When Cs4Pb4Br11Cl (Pm) is calculated with MS2 (remark: doubtful: it includes the strain energy of another functional's geometry), the energy of mixing from CsPbBr3 and CsPbCl3 in the Pnma structure is 1.859 meV/atom.